Simulation summary

Q: What does SCAN give for Mg2NiCu (space group Fm-3m)?
A: The atomic volume is 14.2 Å^3/atom.

Task: estimate the PBEsol result for Cs3H2F (space group P-3m1, no. 164).
Answer: imaginary refractive index (193 nm) 0.746

Task: estimate the B1WC result for K5AuAs2 (space group R-3m).
Answer: calculated lowest direct bandgap 1.827 eV

Task: estimate the vdW-DF2 result for F (space group R-3m) (at 6 GPa).
Answer: electron effective mass 1.05 mₑ